Computed values

## Si1 Sn1 (space group R-3m), (0001)-oriented surface, H-passivated thin film, t = 20.6 Å
DFT-PBEsol results
calculated E_g: 0.53 eV

## InAl2 (space group P-3m1), (10-10) surface, 8.0 Å film
DFT-PBEsol results
calculated E_g: 0.00 eV

## Na2ThF6 (space group P-62m), (10-10) surface, 20.7 Å film
DFT-HSE06 results
calculated E_g: 8.56 eV

## CdBiS2Br (space group C2/m)
HSE06@PBE results
calculated E_g: 2.56 eV